Relaxed structures from a DFT study of these cases:
- an O vacancy with 2 Al in place of 2 Hf beside it near the interface of amorphous HfO2 on amorphous InGaZnO4
- an O vacancy near the interface of amorphous HfO2 on amorphous InGaZnO4

They can include metastable forms and reference structures, such as a clean host or a free molecule. Learned potentials proposed many of the starting structures, and made any amorphous part.

A periodic cell (Al2Ga20Hf38In20O159Zn20, charge +1, net moment 1 μB), relaxed in r2SCAN:
259
Lattice="11 0 0 0 11 0 0 0 26.3517" pbc="T T T"
O 7.794 1.066 0.007
O 5.983 8.417 0.115
In 1.651 9.316 0.259
O 4.313 5.732 0.44
O 5.106 0.115 0.483
Ga 0.759 4.369 0.716
O 3.373 8.268 0.702
In 9.409 2.219 0.888
O 10.284 5.628 0.924
Zn 5.205 2.077 0.999
O 0.135 7.992 1.109
O 7.573 9.813 1.516
Zn 6.934 7.54 1.617
O 7.126 5.461 1.666
In 4.798 9.586 1.847
In 1.822 1.068 1.937
In 9.643 9.612 1.881
O 0.69 10.322 1.853
O 0.7 2.875 1.979
O 1.782 5.395 1.961
Zn 7.221 0.625 2.057
O 3.617 2.169 2.179
O 6.63 2.463 2.285
Ga 8.911 5.554 2.313
In 3.59 6.609 2.286
O 8.751 7.51 2.286
Ga 0.594 6.795 2.453
O 9.218 0.882 2.631
O 9.178 3.697 2.669
O 5.326 7.773 2.8
O 3.162 10.46 2.831
Zn 2.891 3.787 2.872
Zn 6.17 4.223 2.899
O 1.926 7.848 3.123
O 4.466 4.87 3.43
O 5.818 10.898 3.386
Ga 1.579 9.631 3.599
Zn 4.186 0.961 3.712
O 10.423 5.972 3.654
In 0.075 3.888 3.797
Zn 8.133 2.448 3.851
O 10.328 9.338 3.93
O 1.234 0.631 4.106
O 7.682 6.016 4.447
In 9.137 7.649 4.532
In 10.207 0.422 4.615
O 1.973 4.033 4.57
In 5.789 7.24 4.78
Ga 6.843 10.416 4.811
O 3.664 6.821 4.907
O 6.741 3.308 4.965
O 7.31 8.691 4.954
O 8.183 0.703 5.218
O 10.226 2.644 5.2
O 3.743 1.763 5.394
O 2.091 9.435 5.444
In 3.663 4.801 5.526
Ga 7.295 4.837 5.82
In 2.061 0.617 6.119
Zn 5.447 2.155 6.072
Ga 3.028 7.999 6.13
O 5.986 0.093 6.294
O 5.685 5.643 6.282
O 9.964 7.559 6.463
O 0 10.771 6.501
O 4.815 8.428 6.679
Zn 0.447 8.827 6.783
Ga 10.7 3.061 6.942
Ga 7.787 0.948 7.096
O 8.428 4.898 7.271
O 0.147 4.775 7.405
O 1.862 7.425 7.406
Ga 4.946 10.103 7.448
O 3.342 4.465 7.543
Ga 9.838 6.107 7.538
O 1.068 1.938 7.633
O 6.531 2.234 7.657
O 3.215 10.688 7.706
O 9.259 2.163 7.755
Zn 5.667 6.943 7.763
Zn 1.811 5.599 8.11
O 8.535 10.597 8.1
In 10.475 0.416 8.465
In 7.867 3.493 8.828
O 7.275 7.219 8.759
O 0.713 9.592 8.832
O 5.855 10.38 8.982
Zn 2.115 2.291 9.188
Ga 4.322 4.525 9.18
O 4.552 6.453 9.229
O 10.347 6.704 9.266
In 7.621 9.153 9.272
Ga 2.503 10.018 9.304
Zn 5.582 1.315 9.434
O 4.04 2.658 9.549
O 6.193 4.492 9.748
Ga 10.973 8.352 10
O 2.475 5.359 10.067
O 3.726 8.931 10.13
O 7.254 1.962 10.223
O 2.295 0.509 10.304
O 10.22 1.012 10.435
O 9.097 4.018 10.511
Ga 3.237 7.109 10.516
O 9.396 9.123 10.582
Ga 9.763 5.724 10.737
In 6.385 6.498 10.673
O 1.426 2.771 10.985
O 1.446 7.881 11.012
O 6.618 8.763 11.143
O 5.18 0.572 11.336
In 8.395 0.636 11.281
Ga 5.02 9.732 11.295
Zn 0.792 0.673 11.562
In 3.579 1.862 11.572
Zn 6.935 3.367 11.578
Ga 1.882 4.422 11.63
O 8.362 6.518 11.579
O 4.53 6.727 11.846
O 0.149 5.228 11.854
O 3.665 3.924 12.162
In 10.053 3.231 12.295
In 8.624 8.463 12.506
O 6.399 4.87 12.569
O 0.645 10.06 12.682
O 8.102 2.216 12.793
Ga 4.633 5.246 12.944
Ga 1.166 8.326 12.873
O 4.42 9.341 13.023
O 8.329 10.548 12.999
O 10.945 1.616 13.221
O 10.51 7.544 13.305
O 2.83 1.11 13.355
O 2.156 6.812 13.477
O 1.403 4.012 13.584
Zn 7.841 5.754 13.6
O 9.59 4.596 13.886
O 7.373 7.631 13.904
Zn 10.356 10.757 13.892
Zn 5.753 8.462 14.015
Hf 0.355 5.782 14.06
Zn 3.191 10.345 14.052
Hf 1.561 2.223 14.441
Hf 7.601 1.166 14.539
O 4.486 5.622 14.772
O 1.963 8.884 14.891
O 5.941 2.525 15.015
Hf 3.127 7.199 15.332
O 9.131 0 15.369
O 7.478 5.023 15.419
O 6.212 10.96 15.498
O 0.846 0.35 15.593
O 8.623 2.398 15.73
O 1.772 5.738 15.817
O 10.317 6.056 15.824
O 4.813 8.428 15.801
O 0.229 2.87 15.866
O 3.436 10.925 15.915
O 2.977 2.626 15.953
Hf 9.296 4.303 16.041
Hf 5.716 4.557 16.08
Hf 4.811 1.511 16.333
Hf 10.171 1.242 16.61
Hf 1.268 9.696 16.712
O 7.554 8.058 16.951
Hf 6.096 9.512 17.009
O 10.834 8.244 17.136
O 2.458 7.801 17.246
Hf 0.609 6.359 17.414
O 5.362 3.149 17.533
Hf 1.787 3.333 17.525
O 5.784 5.899 17.483
O 10.888 4.317 17.635
O 8.422 4.885 17.799
Al 7.407 6.395 17.824
O 10.407 10.587 17.828
O 5.438 0.455 17.912
Hf 9.105 8.805 18.14
O 9.278 2.014 18.288
O 2.33 10.248 18.288
O 0.916 1.775 18.387
O 7.759 10.325 18.417
O 2.04 5.178 18.538
O 3.259 2.456 18.67
O 5.179 9.123 18.778
Hf 3.302 8.43 19.083
O 8.182 7.232 19.184
Al 4.955 2.723 19.287
Hf 9.76 3.841 19.274
O 10.532 6.094 19.346
Hf 9.607 0.457 19.63
Hf 2.414 0.819 19.627
O 1.358 7.892 19.694
Hf 6.197 0.067 19.841
O 6.647 2.219 19.907
O 9.865 9.159 19.989
O 3.676 6.782 20.237
O 4.443 1.144 20.366
Hf 1.398 5.891 20.356
O 8.425 4.701 20.5
O 0.492 0.227 20.601
O 0.378 4.06 20.642
O 2.961 9.811 20.643
O 9.657 2.192 20.732
O 4.79 3.813 20.757
O 8.02 0.094 20.867
Hf 9.165 6.601 20.91
Hf 0.603 9.157 21.14
O 2.225 2.113 21.315
Hf 7.06 3.488 21.492
O 5.862 9.888 21.542
Hf 0.319 2.3 21.829
Hf 4.39 5.692 21.818
O 0.036 7.081 21.768
O 7.852 7.852 21.815
O 6.383 5.332 22.131
O 2.27 5.74 22.164
Hf 4.003 2.274 22.331
Hf 4.014 9.342 22.407
Hf 7.838 9.769 22.404
O 1.991 8.664 22.642
O 10.008 9.567 22.588
O 5.993 2.303 22.814
O 3.877 0.265 22.907
O 8.88 5.75 22.854
O 4.853 7.434 22.912
O 8.374 3.074 23.103
O 3.997 4.211 23.211
O 0.535 0.837 23.438
O 0.212 3.396 23.501
Hf 7.166 6.746 23.491
Hf 1.361 6.954 23.517
O 8.437 0.144 23.974
O 7.116 8.758 24.086
O 3.142 2.123 24.317
Hf 9.523 4.406 24.269
Hf 10.315 10.444 24.404
Hf 7.192 2.017 24.523
O 6.02 0.305 24.558
O 10.938 6.016 24.636
O 3.866 9.316 24.58
O 2.859 6.367 24.714
O 5.745 5.877 24.793
O 0.506 8.633 24.909
Hf 4.033 0.31 24.977
Hf 1.076 2.082 25.003
Hf 3.897 4.361 25.22
O 8.329 6.337 25.259
Hf 4.468 7.441 25.389
O 8.126 3.593 25.579
O 5.449 3.048 25.666
Hf 7.183 10.044 25.782
O 10.69 0.827 25.911
O 10.622 3.378 25.913
Hf 10.013 7.269 25.908
O 9.188 9.257 25.869
O 2.147 3.725 25.993
O 2.277 0.409 26.145
Zn 6.846 4.97 26.178

A periodic cell (Al2Ga20Hf38In20O159Zn20, charge +1, net moment 1 μB), relaxed in r2SCAN:
259
Lattice="11 0 0 0 11 0 0 0 26.3517" pbc="T T T"
O 7.91 1.151 0.052
O 6.059 8.471 0.146
In 1.695 9.358 0.304
O 5.177 0.162 0.512
O 4.361 5.795 0.463
Ga 0.794 4.401 0.712
O 3.428 8.324 0.725
O 10.314 5.655 0.878
Zn 5.22 2.125 1.018
In 9.575 2.182 0.963
O 0.159 8.013 1.134
O 7.633 9.876 1.53
Zn 6.941 7.534 1.632
O 7.155 5.478 1.651
In 4.841 9.637 1.876
In 9.669 9.589 1.913
O 0.706 10.348 1.893
In 1.855 1.091 1.95
O 0.682 2.878 1.969
O 1.798 5.416 1.98
Zn 7.252 0.678 2.08
O 3.624 2.21 2.207
Ga 8.955 5.566 2.247
In 3.61 6.65 2.288
O 8.744 7.514 2.333
O 6.596 2.482 2.378
Ga 0.619 6.823 2.487
O 9.229 0.922 2.713
O 9.19 3.722 2.663
O 5.339 7.806 2.825
Zn 2.922 3.836 2.893
Zn 6.187 4.278 2.906
O 3.179 10.501 2.857
O 1.952 7.885 3.133
O 5.833 10.92 3.423
O 4.487 4.922 3.466
O 10.428 5.982 3.649
Ga 1.593 9.669 3.619
Zn 4.213 1.005 3.733
In 0.066 3.894 3.808
Zn 8.132 2.494 3.89
O 10.304 9.328 3.966
O 1.199 0.665 4.132
O 7.622 6.016 4.516
In 10.167 0.415 4.649
O 1.964 4.049 4.574
In 9.093 7.634 4.554
In 5.754 7.236 4.809
O 3.631 6.845 4.944
Ga 6.808 10.414 4.873
O 6.742 3.297 5.047
O 7.268 8.687 5.01
O 10.162 2.686 5.216
O 8.142 0.693 5.282
O 3.714 1.789 5.413
O 2.058 9.472 5.459
In 3.624 4.826 5.566
Ga 7.237 4.845 5.89
In 2.009 0.656 6.128
Zn 5.411 2.175 6.093
Ga 2.962 8.025 6.146
O 5.613 5.637 6.335
O 5.93 0.079 6.367
O 9.879 7.547 6.507
O 10.94 10.768 6.535
O 4.732 8.45 6.744
Zn 0.351 8.827 6.815
Ga 10.605 3.095 6.967
Ga 7.705 0.957 7.136
O 8.332 4.907 7.37
O 1.778 7.459 7.412
O 0.044 4.801 7.483
Ga 4.841 10.123 7.512
O 0.976 1.962 7.62
O 3.252 4.536 7.584
Ga 9.729 6.132 7.628
O 6.438 2.236 7.719
O 3.112 10.728 7.734
O 9.173 2.176 7.777
Zn 5.522 6.949 7.796
Zn 1.715 5.643 8.14
O 8.423 10.6 8.156
In 10.372 0.426 8.479
O 7.174 7.226 8.753
In 7.787 3.479 8.897
O 0.537 9.565 8.871
O 5.716 10.381 9.092
Zn 1.98 2.29 9.197
Ga 4.193 4.519 9.247
O 4.482 6.43 9.327
In 7.52 9.147 9.32
Ga 2.326 9.995 9.277
O 10.182 6.732 9.375
Zn 5.492 1.41 9.453
O 3.897 2.67 9.541
O 6.083 4.451 9.874
O 3.601 8.88 9.963
O 2.346 5.414 10.126
Ga 10.834 8.385 10.128
O 2.142 0.476 10.306
O 7.199 1.938 10.257
O 10.103 1.002 10.448
O 8.932 4.026 10.613
In 6.298 6.489 10.621
Ga 3.118 7.135 10.587
O 9.211 9.098 10.674
Ga 9.588 5.734 10.828
O 1.294 2.776 10.972
Ga 4.87 9.861 11.045
O 1.352 7.932 11.081
O 6.4 8.712 11.157
In 8.312 0.597 11.338
O 5.064 0.681 11.312
Zn 0.659 0.626 11.598
In 3.391 1.842 11.579
Zn 6.831 3.31 11.652
Ga 1.712 4.424 11.658
O 8.166 6.501 11.709
O 10.976 5.205 11.906
O 4.488 6.687 11.96
O 3.505 3.905 12.115
In 9.905 3.191 12.375
O 0.266 9.967 12.571
In 8.521 8.454 12.652
O 4.1 9.41 12.686
O 6.278 4.666 12.85
O 7.957 2.134 12.87
Ga 4.511 5.109 12.978
Ga 1.042 8.348 12.961
O 8.063 10.5 13.032
O 10.798 1.561 13.239
Zn 5.398 8.114 13.211
O 2.657 1.053 13.348
O 1.983 6.676 13.387
O 10.364 7.503 13.359
O 1.204 3.92 13.594
Zn 7.684 5.774 13.709
Zn 10.235 10.73 13.948
O 9.42 4.542 13.969
O 7.105 7.691 14.007
Hf 0.184 5.729 14.086
Zn 3.312 10.332 14.117
Hf 1.451 2.146 14.495
Hf 7.398 1.02 14.592
O 1.84 8.825 14.735
O 4.229 5.339 14.799
O 4.66 8.078 15.113
O 5.719 2.308 15.181
Hf 2.95 7.049 15.182
O 8.926 10.843 15.397
O 0.646 0.289 15.521
O 7.393 4.974 15.526
O 6.089 10.723 15.574
O 8.438 2.305 15.732
O 1.591 5.65 15.757
O 0.053 2.741 15.926
Hf 5.566 4.269 15.938
O 10.164 6.017 15.881
O 2.85 2.62 15.961
O 3.305 10.788 15.998
Hf 9.313 4.154 16.124
Hf 6.111 8.801 16.221
Hf 9.98 1.107 16.56
Hf 4.551 1.245 16.577
Hf 1.396 9.746 16.649
O 7.884 7.987 16.812
O 6.03 6.082 16.985
O 2.457 7.772 17.113
O 10.882 8.294 17.142
Hf 0.589 6.385 17.383
Hf 1.794 3.279 17.608
O 5.26 3.433 17.643
O 10.956 4.322 17.597
Al 7.639 6.37 17.703
O 8.483 4.811 17.837
O 5.147 8.77 17.926
O 10.533 10.633 17.884
O 5.6 0.776 18.176
Hf 9.165 8.883 18.174
O 9.365 2.089 18.263
O 2.331 10.235 18.341
O 3.388 2.096 18.435
O 2.122 5.127 18.486
O 8.071 10.516 18.67
O 0.946 1.945 18.808
Hf 3.437 8.422 18.939
O 8.207 7.233 19.127
Al 5.018 2.689 19.283
Hf 9.932 3.897 19.299
O 10.653 6.107 19.308
Hf 9.787 0.591 19.633
O 1.508 7.916 19.686
Hf 2.565 0.742 19.75
Hf 6.503 0.325 19.918
O 6.789 2.394 20.028
O 3.817 6.76 20.086
O 9.924 8.878 20.065
Hf 1.565 5.936 20.309
O 4.578 1.254 20.486
O 8.579 4.798 20.458
O 3.41 9.795 20.508
O 0.601 0.115 20.648
O 9.77 2.328 20.744
O 4.583 3.842 20.664
O 0.522 4.16 20.711
Hf 9.274 6.711 20.856
O 8.293 0.262 21.039
Hf 0.632 9.101 21.146
O 2.321 2.072 21.39
O 6.079 9.979 21.477
Hf 7.445 3.53 21.6
Hf 4.505 5.657 21.707
O 0.158 7.061 21.779
O 7.935 7.875 21.826
Hf 0.442 2.426 21.869
O 6.487 5.261 22.111
O 2.437 5.844 22.123
Hf 4.154 2.337 22.324
Hf 4.229 9.362 22.349
Hf 7.98 9.798 22.421
O 2.149 8.725 22.553
O 10.11 9.539 22.649
O 8.933 5.711 22.808
O 5.046 7.456 22.761
O 4.039 0.288 22.907
O 6.172 2.439 22.856
O 8.693 2.97 23.137
O 4.099 4.263 23.207
O 0.584 0.912 23.461
O 0.417 3.502 23.538
Hf 7.217 6.768 23.457
Hf 1.506 7.025 23.482
O 8.532 0.162 24.035
O 7.184 8.809 24.091
O 3.25 2.154 24.349
Hf 9.642 4.492 24.282
Hf 10.426 10.489 24.431
Hf 7.37 2.038 24.528
O 6.117 0.394 24.612
O 0.067 6.085 24.611
O 4.007 9.318 24.555
O 2.968 6.416 24.698
O 5.81 5.956 24.801
O 0.626 8.698 24.913
Hf 4.12 0.316 24.969
Hf 1.182 2.125 25.014
Hf 3.945 4.418 25.204
O 8.441 6.427 25.197
Hf 4.551 7.491 25.435
O 8.148 3.72 25.468
O 5.505 3.191 25.77
Hf 7.271 10.087 25.796
O 10.666 3.385 25.911
Hf 10.102 7.322 25.863
O 9.28 9.303 25.892
O 10.819 0.843 25.961
O 2.205 3.778 26.014
O 2.374 0.414 26.164
Zn 6.799 4.922 26.186

A periodic cell (Al2Ga20Hf38In20O159Zn20, charge +2), relaxed in r2SCAN:
259
Lattice="11 0 0 0 11 0 0 0 26.3517" pbc="T T T"
O 8.02 1.074 0.047
O 6.165 8.402 0.089
In 1.761 9.303 0.297
O 4.433 5.755 0.433
O 5.247 0.106 0.498
Ga 0.86 4.328 0.691
O 3.508 8.29 0.71
O 10.345 5.561 0.777
Zn 5.259 2.058 1.013
In 9.675 2.073 0.983
O 0.225 7.925 1.104
O 7.709 9.802 1.492
O 7.227 5.433 1.584
Zn 7.014 7.495 1.607
O 1.852 5.377 1.932
In 9.733 9.497 1.896
In 4.889 9.606 1.876
O 0.766 10.278 1.883
In 1.919 1.028 1.969
O 0.745 2.817 1.965
Zn 7.313 0.613 2.053
O 3.676 2.158 2.213
Ga 9.027 5.496 2.183
In 3.668 6.608 2.25
O 8.802 7.44 2.334
O 6.632 2.418 2.407
Ga 0.689 6.773 2.486
O 9.232 3.653 2.635
O 9.276 0.828 2.702
Zn 6.217 4.246 2.791
O 5.404 7.76 2.78
Zn 2.962 3.795 2.854
O 3.225 10.458 2.875
O 2.016 7.841 3.117
O 4.542 4.886 3.423
O 5.888 10.867 3.41
O 10.481 5.912 3.603
Ga 1.619 9.621 3.604
Zn 4.283 0.969 3.739
In 0.097 3.824 3.798
Zn 8.132 2.479 3.903
O 10.357 9.253 3.958
O 1.194 0.648 4.106
O 2 4.036 4.531
O 7.659 5.956 4.548
In 9.128 7.564 4.547
In 10.164 0.352 4.629
In 5.809 7.187 4.761
O 3.687 6.826 4.908
Ga 6.828 10.375 4.891
O 7.301 8.648 4.998
O 6.774 3.235 5.129
O 10.136 2.663 5.205
O 8.148 0.67 5.279
O 3.72 1.768 5.394
O 2.063 9.463 5.435
In 3.669 4.799 5.508
Ga 7.242 4.802 5.932
In 1.993 0.657 6.087
Zn 5.391 2.173 6.12
Ga 2.976 8.013 6.081
O 5.614 5.616 6.325
O 5.924 0.083 6.362
O 9.864 7.496 6.523
O 10.932 10.726 6.512
O 4.711 8.495 6.704
Zn 0.339 8.786 6.792
Ga 10.55 3.084 6.957
Ga 7.664 0.984 7.12
O 1.78 7.437 7.336
O 3.244 4.487 7.516
O 10.984 4.787 7.488
O 8.254 4.903 7.479
Ga 4.789 10.154 7.498
O 0.93 1.95 7.568
Ga 9.665 6.117 7.682
Zn 5.495 6.998 7.71
O 3.062 10.768 7.721
O 6.385 2.233 7.787
O 9.12 2.185 7.788
Zn 1.695 5.613 7.983
O 8.37 10.6 8.112
In 10.324 0.394 8.43
O 7.104 7.312 8.716
O 0.457 9.518 8.854
In 7.755 3.443 8.997
Zn 1.943 2.277 9.128
O 5.639 10.415 9.099
Ga 4.174 4.539 9.169
O 4.424 6.439 9.224
Ga 2.233 10.014 9.238
In 7.451 9.222 9.33
Zn 5.437 1.442 9.486
O 10.046 6.7 9.45
O 3.83 2.737 9.576
O 3.533 8.889 9.859
O 6.01 4.463 9.999
O 2.27 5.461 9.999
Ga 10.728 8.381 10.146
O 2.059 0.498 10.266
O 10.045 0.952 10.386
O 7.131 1.927 10.358
In 6.193 6.579 10.511
Ga 3.027 7.173 10.475
O 9.101 9.087 10.702
O 8.793 3.998 10.793
O 1.197 2.805 10.88
Ga 9.421 5.722 10.907
O 1.283 7.918 11.039
Ga 4.748 9.923 10.983
O 6.29 8.766 11.177
O 4.918 0.737 11.297
In 8.331 0.623 11.404
Ga 1.518 4.508 11.415
Zn 0.572 0.678 11.568
In 3.254 1.923 11.558
O 7.944 6.476 11.731
Zn 6.724 3.312 11.755
O 4.405 6.675 11.863
O 10.865 5.208 11.957
O 3.092 3.969 12.307
O 0.215 9.995 12.512
O 3.882 9.422 12.555
In 9.786 3.269 12.67
In 8.371 8.453 12.682
Ga 4.248 5.186 12.941
Ga 0.956 8.366 12.905
O 7.917 2.144 12.967
Zn 5.233 8.186 13.125
O 8.061 10.515 13.106
O 5.91 4.349 13.225
O 10.77 1.56 13.256
O 10.226 7.554 13.251
O 2.63 1.144 13.352
O 1.817 6.678 13.383
Zn 7.292 5.773 13.64
O 0.62 3.868 13.929
O 8.972 4.759 14.023
O 6.91 7.652 14.012
Zn 3.171 10.352 14.033
Zn 10.281 10.718 13.997
Hf 0.014 5.815 14.116
Hf 1.433 2.148 14.566
Hf 7.498 1.005 14.666
O 1.703 8.874 14.686
O 4.059 5.47 14.76
O 4.502 8.204 14.957
Hf 2.831 7.148 15.17
O 0.589 0.332 15.448
O 5.769 2.025 15.354
O 8.998 0.012 15.502
O 6.2 10.547 15.478
Hf 5.009 3.831 15.595
O 3.146 3.007 15.727
O 8.616 2.549 15.766
O 1.373 5.801 15.754
O 9.867 6.206 15.805
O 3.151 10.894 15.9
O 6.688 5.073 15.97
Hf 8.682 4.598 16.119
Hf 6.049 8.599 16.204
O 0.672 2.583 16.447
O 7.912 8.365 16.649
Hf 4.872 0.503 16.735
Hf 10.073 1.308 16.655
Hf 1.371 9.788 16.663
O 2.547 7.955 17.037
O 10.923 8.236 17.153
Hf 0.249 6.232 17.329
O 10.146 4.416 17.484
O 5.227 7.157 17.547
Hf 2.22 3.13 17.604
Al 6.078 5.661 17.622
O 5.174 4.079 17.73
O 5.053 9.688 17.703
O 10.595 10.642 17.833
O 7.81 5.845 18.038
Hf 9.174 8.873 18.025
O 6.072 1.287 18.181
O 3.672 1.851 18.243
O 1.877 4.947 18.331
O 2.385 10.248 18.315
O 9.53 1.998 18.457
Hf 3.631 8.343 18.735
O 8.41 6.913 18.844
O 8.183 10.489 18.785
O 1.228 2.124 19.028
Al 5.252 2.668 19.196
Hf 10.483 3.691 19.381
O 10.867 5.957 19.364
O 1.724 7.897 19.64
Hf 9.917 0.47 19.724
Hf 2.761 0.639 19.762
O 3.885 6.551 19.904
Hf 6.714 0.392 19.964
O 9.948 8.615 19.981
O 6.959 2.475 20.166
O 8.894 4.566 20.235
Hf 1.782 5.925 20.242
O 4.762 1.184 20.41
O 3.671 9.688 20.383
O 4.581 3.743 20.558
O 0.768 10.937 20.559
O 10.071 2.207 20.848
Hf 9.436 6.503 20.797
O 0.848 4.116 20.873
O 8.431 0.273 21.137
Hf 0.699 8.96 21.065
O 6.26 9.91 21.415
O 2.533 1.858 21.462
Hf 4.62 5.548 21.61
Hf 7.807 3.532 21.66
O 0.281 6.936 21.73
O 8.103 7.71 21.759
Hf 0.705 2.361 21.976
O 6.618 5.172 21.951
O 2.615 5.859 22.08
Hf 4.377 2.265 22.29
Hf 4.382 9.285 22.252
Hf 8.103 9.654 22.378
O 2.248 8.685 22.452
O 5.203 7.375 22.559
O 10.226 9.45 22.593
O 8.998 5.388 22.652
O 4.253 0.207 22.86
O 6.399 2.428 22.863
O 4.237 4.18 23.143
O 8.986 2.782 23.2
Hf 7.293 6.651 23.363
Hf 1.642 6.989 23.436
O 0.743 0.81 23.484
O 0.644 3.434 23.627
O 8.639 0.022 24.024
O 7.278 8.697 24.013
O 3.4 2.073 24.335
Hf 9.783 4.393 24.308
Hf 10.549 10.396 24.394
Hf 7.57 1.912 24.487
O 0.188 6.02 24.532
O 4.116 9.213 24.488
O 6.237 0.326 24.611
O 5.893 5.911 24.733
O 3.074 6.344 24.655
Hf 4.239 0.214 24.926
O 0.743 8.624 24.881
O 8.596 6.34 25.01
Hf 1.321 2.007 25.066
Hf 3.999 4.346 25.152
O 8.204 3.666 25.4
Hf 4.643 7.422 25.445
O 5.532 3.206 25.842
Hf 10.21 7.241 25.791
O 9.374 9.193 25.848
Hf 7.387 9.991 25.754
O 10.745 3.258 25.917
O 10.918 0.716 25.957
O 2.297 3.689 26.032
O 2.483 0.335 26.146
Zn 6.826 4.813 26.14
